Formula	System	Theory	Remark	Harmonic wavenumber (intensity-weighted mean) [cm-1]
Q³ α-cristobalite SiO₂(101) surface (4.9 SiOH nm⁻²)	band of the antisymmetric Si-O stretch of O bonded to Mg and two Si (mixed with the bend of OH bonded to Si; 2 modes per cell) at the reacting site before the step Mg-O-H* + Hf(NMe2)4 → Mg-O-Hf(NMe2)3* + HNMe2 (earlier: MgCp2 binds at O-H and loses Cp as CpH, then H2O replaces the grafted group's Cp with OH, releasing CpH), 1.6 nm² cell	DFT (PBEsol)	such values missed their lab check in r2SCAN+rVV10; other bonds also changed, which the equation doesn't show	967